DFT results

When gallium-doped wurtzite Zn₀.₆₇Mg₀.₃₃O (4.17% of the cation sites) with 2.08% compensating cation vacancies (stress-free, Zn₂₉Mg₁₆Ga₂O₄₈ SQS supercell, one configuration) is calculated with r²SCAN+rVV10 (remark: not checked against measurements), the electromechanical coupling kt² is 14.4 %.
When B4 GaN with 2.08% P occupancy of the anion site (Ga₄₈PN₄₇ supercell, zero stress) is calculated with GGA-PBEsol (remark: not checked against measurements), the electromechanical coupling kt² is 1.3 %.
When wurtzite Zn0.67Mg0.33O with Sc on 12.5% of the cation sites and compensating vacancies on 6.25% of the cation sites (stress-free, one quasi-random Zn23Mg16Sc6O48 cell) is calculated with LDA (remark: not checked against measurements; functionals disagree widely), the electromechanical coupling kt² is 51.2 %.
When wurtzite Zn0.67Mg0.33O with Ca on 16.7% of the cation sites (stress-free, one quasi-random Zn24Mg16Ca8O48 cell) is calculated with r²SCAN (remark: not checked against measurements), the electromechanical coupling kt² is 21.9 %.
We ran r²SCAN+rVV10 on calcium- and hafnium-codoped wurtzite Al₀.₆₇Sc₀.₃₃N, with 4.17% and 4.17% of cation sites occupied, respectively (stress-free, Al₂₈Sc₁₆Hf₂Ca₂N₄₈ SQS supercell, one configuration) (remark: this method missed its lab check) and found that its electromechanical coupling kt² is 22.7 %.
We ran GGA-PBEsol on neodymium-doped wurtzite GaN (33.3% of cation sites) (stress-free, Ga₃₂Nd₁₆N₄₈ SQS supercell, one configuration) (remark: not checked against measurements) and found that its electromechanical coupling kt² is 5.4 %.
When wurtzite GaN with Ca on 18.8% of the cation sites and compensating vacancies on 6.25% of the N sites (stress-free, one quasi-random Ga39Ca9N45 cell) is calculated with GGA-PBEsol (remark: not checked against measurements; the gap is narrow, which makes responses unsure), the electromechanical coupling kt² is 4.3 %.
We ran LDA on calcium-doped wurtzite ZnS (8.33% of cation sites) (stress-free, Zn₄₄Ca₄S₄₈ SQS supercell, one configuration) (remark: not checked against measurements) and found that its electromechanical coupling kt² is 3.7 %.